- CuAu-I AlAs<sub>2</sub>Ga, Mg<sub>i</sub>, alloy with ordered site occupancies: HSE06 (remark: the guest may have taken a host atom's site) d<sub>NN</sub>(Mg–As) at q = 0 2.46 angstrom